Simulation summary

| Crystal | Symmetry | System | Functional | Average distance from each atom to its closest neighbor [Å] | Distance between the top and bottom atomic planes of the slab [Å] | Minimum distance between any two atoms [Å] |
|---|---|---|---|---|---|---|
| galena (PbS) | Fm-3m | (001) surface, 17.7 Å film | DFT (PBEsol) | 2.768 | 14.64 | 2.736 |